Calculated properties

At the r2SCAN level, GaIn$_6$Mg$_{12}$ in R$\bar{3}$, rhombohedral shows a magnitude of C$_Q$(Ga) of 21.0 MHz and a highest ν$_{NQR}$(Ga) of 10.5 MHz.